Computed values

Task: estimate the RPBE result for Ag at the Σ5 (310)[001] symmetric tilt grain boundary in bcc W (1.26 solute atoms per nm²) (remark: the same calculation in r2SCAN missed its lab check).
Answer: solute segregation energy from its most stable site in bulk W to the most favourable segregation site (negative for exothermic segregation) -0.80 eV